Computed values

reaction ScCp2Cl* + Al(N(CH3)2)2* → ScCp2* + Al(N(CH3)2)2Cl* on Al/Sc-terminated Al3Sc(111) by rev-vdW-DF2 -> transition-state Sc–Cl bond length for the bond being broken 2.71 Å, Cl-Al bond length in the transition state (forming bond) 3.02 Å, magnitude of the imaginary frequency at the transition state in the rigid-slab approximation 72 cm-1, ZPE correction to E<sub>a</sub>,fwd -0.03 eV